| Formula | Symmetry | Theory | Electronic density of states near the Fermi level (within about 0.2 eV) [states/eV per atom] | VRH shear modulus G [GPa] | Hill-averaged Young's modulus [GPa] | Elastic stiffness constant C11 [GPa] | Elastic stiffness constant C12 [GPa] | Elastic stiffness constant C13 [GPa] |
|---|---|---|---|---|---|---|---|---|
| AgCa2 | I4/mcm | DFT-PBEsol | 0.771 | 13.52 | 35.52 | 51.45 | 24.17 | 22.95 |